Task: estimate the G0W0@r²SCAN result for Ba4Bi2O (space group I4mm) (start: r²SCAN).
Answer: minimum direct G0W0 band gap (r2SCAN starting point) 1.40 eV and G₀W₀/r²SCAN gap difference Eg(direct) − Eg(fundamental) 0.00 eV